DFT results

| compound | space group | system | functional | remark | result |
|---|---|---|---|---|---|
| rutile cobalt(II) fluoride | - | +1.6% (001) biaxial strain | DFT-LDA | - | lowest zone-center optical phonon frequency (negative if imaginary) 31.88 cm-1 |
| Cd4SSeTe2 | Pm, no. 6 | +3% equibiaxial strain in (001), other strain components zero | PET-OMat-S (machine-learned potential) | - | lowest zone-center optical phonon frequency (negative if imaginary) 30.55 cm-1 |
| hcp iron | - | uniaxial [11-20] strain of -1.5% | PET-OMAD-S (machine-learned potential) | - | lowest zone-center optical phonon frequency (negative if imaginary) 246.8 cm-1 |
| AlGa2P3 | I-4m2, no. 119 | - | GGA-PBEsol | - | lowest zone-center optical phonon frequency (negative if imaginary) 95.60 cm-1; mean clamped-ion dielectric constant 9.817; direction-averaged n(0) 3.133 |
| TaNbC2 | R-3m, no. 166 | +3% (0001) biaxial strain | GGA-PBE | - | lowest zone-center optical phonon frequency (negative if imaginary) 92.16 cm-1 |
| wurtzite mercury telluride | P63mc, no. 186 | - | PET-MAD-S 1.6+D3(BJ) (machine-learned potential) | - | lowest zone-center optical phonon frequency (negative if imaginary) 20.24 cm-1 |
| PdNi5GeSi5 | Pmm2 | - | MACE-MPA-0 (machine-learned potential) | doubtful | lowest zone-center optical phonon frequency (negative if imaginary) 67.07 cm-1 |
| tetragonal WSi2 | I4/mmm | -1.5% uniaxial strain along [100] | GGA-PBE | - | lowest zone-center optical phonon frequency (negative if imaginary) 258.1 cm-1 |
| GaInAsBi | R3m, no. 160 | - | GGA-PBE | - | lowest zone-center optical phonon frequency (negative if imaginary) 35.16 cm-1 |
| wurtzite indium antimonide | - | - | DFT-LDA | - | lowest zone-center optical phonon frequency (negative if imaginary) 29.77 cm-1 |
| Zn2TeS | P4/mmm, no. 123 | - | MACE-MPA-0 (machine-learned potential) | - | lowest zone-center optical phonon frequency (negative if imaginary) -122.8 cm-1 |
| Ba2ZrSnO6 | Fm-3m | - | r²SCAN | doubtful: two programs disagree under PBEsol | lowest zone-center optical phonon frequency (negative if imaginary) 82.32 cm-1 |
| antifluorite lithium telluride | - | uniaxial [001] strain of +2.25% | GGA-PBE | - | lowest zone-center optical phonon frequency (negative if imaginary) 240.5 cm-1 |
| Nb2Mo2GeSi7 | P4mm, no. 99 | - | PET-MAD-S 1.6 (machine-learned potential) | - | lowest zone-center optical phonon frequency (negative if imaginary) 104.5 cm-1 |
| CuSn8Sb | C222 | - | MACE-MPA-0 (machine-learned potential) | - | lowest zone-center optical phonon frequency (negative if imaginary) 15.07 cm-1 |
| Fe7Co6Ni | P2/m | - | PET-OMat-S (machine-learned potential) | - | lowest zone-center optical phonon frequency (negative if imaginary) 84.76 cm-1 |
| trigonal tellurium | - | - | GGA-PBEsol | - | lowest zone-center optical phonon frequency (negative if imaginary) 80.22 cm-1 |
| NaSn3 | Pm-3m, no. 221 | with the lattice vectors of NaPb3 | MACE-MPA-0 (machine-learned potential) | - | lowest zone-center optical phonon frequency (negative if imaginary) -39.35 cm-1 |
| SnSi11 | R3, no. 146 | - | r²SCAN | - | lowest zone-center optical phonon frequency (negative if imaginary) 90.11 cm-1 |
| ZrGeSiO6 | P2 | - | rigid-ion Morse (force field) | - | lowest zone-center optical phonon frequency (negative if imaginary) -38.65 cm-1 |
| HgCdSe2 | P3m1 | at 4 GPa | MACE-MPA-0 (machine-learned potential) | - | lowest zone-center optical phonon frequency (negative if imaginary) 18.39 cm-1 |
| GeSi7 | P-43m | -1% uniaxial strain along [111] | Tersoff (force field) | - | lowest zone-center optical phonon frequency (negative if imaginary) 202.9 cm-1 |
| TlGaS2 (thallium gallium disulfide) | - | nanosheet | DFT-LDA | - | lowest zone-center optical phonon frequency (negative if imaginary) 46.23 cm-1 |
| Y2GaN3 | I4/mmm, no. 139 | - | r²SCAN | - | lowest zone-center optical phonon frequency (negative if imaginary) -250.2 cm-1 |